DFT results

At the r2SCAN on HSE06 geometries level, the v$_\text{Sr}$ defect in tetragonal TiSrO$_3$ (charge -1, spin 1/2, about C1 symmetry, nucleus: Sr with 12 O at 2.55 to 3.03 Å, 3.03 Å from the atom with the most spin) (remark: this charge is never the stable one; some of the distortion may be the host's own; the isotropic part lacks core polarization) shows an isotropic ⁸⁷Sr hyperfine coupling constant of 3.91 MHz and a ⁸⁷Sr anisotropic hyperfine coupling b (A∥ = a + 2b) of 0.02 MHz.